formula	symmetry	case	theory	remark	result
free-standing rutile (P42/mnm) TiO2(110) slab with 3 cation layers	-	clean surface	LDA on r²SCAN+rVV10 geometries	not checked against measurements; these methods wrongly put other TiO2 phases below rutile	energy relative to the bulk rutile (P42/mnm) phase 417.8 meV per cation
gallium zinc oxide (amorphous, 1 Ga per 5 Zn)	-	Ga atom (bonded to 4 O; 3.91 Å from the defect) at an O vacancy (charge 0; the missing O was bonded to 2 Ga and 1 Zn; nearest metals Ga at 1.4 Å, Ga at 1.6 Å, Zn at 1.7 Å, Zn at 3.3 Å and Zn at 3.4 Å)	r²SCAN	not checked against measurements; a learned potential made the glass; with the core hole its sign may differ	initial-state Ga 1s binding-energy shift (relative to its element's mean in the defect-free film) 0.20 eV; initial-state Ga 1s binding-energy shift (relative to the same atom without the defect) -0.04 eV
a-InGaZnO (In:Ga:Zn = 3:1:1)	-	O atom (bonded to 2 In, 1 Ga and 1 Zn; 3.16 Å from the defect) at interstitial H (charge -1; as a hydroxyl; nearest metals Zn at 2.5 Å, Ga at 2.5 Å, Zn at 2.5 Å, In at 2.6 Å and In at 2.8 Å)	HSE06 on r²SCAN geometries	such values missed their lab check; a learned potential made the glass; it may ionize in a larger cell; metals trap two of the electrons, and in HSE06 such forms are almost never as stable as charge +1; includes a lasting rearrangement of the glass	quadrupole coupling C_Q of ¹⁷O 1.63 MHz
BN (boron nitride)	F-43m	nitrogen vacancy next to an oxygen atom occupying a nitrogen lattice site, most stable geometry for each charge state	DD-r²SCAN	not checked against measurements	lowest principal value of the elastic dipole (positive if it expands the crystal) (charge 0) -23.0 eV; middle principal value of the elastic dipole (positive if it expands the crystal) (charge 0) -7.6 eV; highest principal value of the elastic dipole (positive if it expands the crystal) (charge 0) 24.1 eV
cristobalite-like germanium diselenide	I-42d	phosphorus atom occupying a germanium lattice site	r²SCAN+rVV10 with HSE06 band edges	a further charge may be stable; this method missed its lab check	highest stable charge 1 e; lowest stable charge -1 e
SiHI2 adsorbed on Mo(111)	-	-	RPBE//rev-vdW-DF2	the same calculation in rev-vdW-DF2 missed its lab check; some starts fell apart, so it may be short-lived	formation energy (against HI(g), SiH4(g) and H2(g)) -3.21 eV
gaseous GeH2(OH2)	-	name: aquadihydridogermanium	ωB97X-D3(BJ)	-	Hirshfeld charge on the Ge atom 0.02 e; least positive Hirshfeld charge on one lone H on the central Ge -0.13 e; most positive Hirshfeld charge on one lone H on the central Ge -0.12 e; Hirshfeld charge on the aqua ligand 0.23 e
(101) surface of α-cristobalite SiO2 with a single-silanol density of 4.9 nm⁻²	-	C atom (in C2H5Cl3Mo; bonded to 3 H and C) of the adsorbed product of the step O-MoCl4* + BEt3 → O-MoEtCl3* + BEt2Cl (earlier: MoCl5 binds at O-H and loses Cl as HCl), adsorbate coverage of 0.61 per nm²	r²SCAN ΔSCF on r²SCAN+rVV10 geometries	not checked against measurements; the product may have lower forms	core-level C 1s binding-energy shift (relative to C bonded to 3 H and C in gaseous BEt3) 0.22 eV; initial-state part of the C 1s shift (relative to C bonded to 3 H and C in gaseous BEt3) 1.31 eV; final-state (screening) part of the C 1s shift (relative to C bonded to 3 H and C in gaseous BEt3) -1.09 eV
Bi7Cu4S12	C2/m	r²SCAN geometry, b < c < a setting	r²SCAN with spin–orbit coupling	-	mean Fermi velocity 3.34 ×10⁵ m/s
isolated slab with 6 metal-atom layers built from bulk ferroelectric Pca21 ZrO2 in the (010) orientation	-	polar axis along c, 2 O per surface replaced by 2 F each, per 27 Å² cell	r²SCAN+rVV10	not checked against measurements; it may have no barrier to the lower form; only metastable; the k-mesh can miss a band edge	electron affinity (from the bulk band edge, face with the higher vacuum level) 5.36 eV; electron affinity (from the bulk band edge, face with the lower vacuum level) 3.55 eV
a-InGaZnO (In:Ga:Zn = 10:1:1)	-	O atom (bonded to 3 In and 1 Zn; 3.32 Å from the defect) at an O vacancy (charge 0; the missing O was bonded to 2 In and 1 Ga; nearest metals Ga at 1.8 Å, In at 2.1 Å, In at 2.6 Å, In at 3.1 Å and In at 3.2 Å)	r²SCAN	such values missed their lab check; a learned potential made the glass; it may ionize in a larger cell	quadrupole coupling C_Q of ¹⁷O -1.55 MHz; field-gradient asymmetry η 0.82
gas-phase reaction Bi(iPr)3 → BiH(iPr)2 + propene	-	-	ωB97M(2)//PBE0-D3(BJ)	not checked against measurements	reaction enthalpy at 298 K 94.8 kJ/mol